crystal; system; method; remark; ⁷¹Ga QCC (C_Q) [MHz]; electric field gradient asymmetry parameter
InGaZnO₄ (amorphous); "Ga atom (neighbours O at 1.88, 1.89, 2.08 and 2.22 Å; H at 1.54 Å; nearest metal Zn at 2.90 Å; 1.54 Å from the defect) at interstitial H (charge -1; as H on metal; nearest metals Ga at 1.5 Å, Zn at 2.3 Å, Ga at 2.5 Å, Ga at 2.9 Å and Zn at 3.0 Å)"; HSE06 on r2SCAN geometries; "such values missed their lab check; a learned potential made the glass; the structure isn't a minimum in HSE06; usually not the lowest form at this charge"; -37.7; 0.41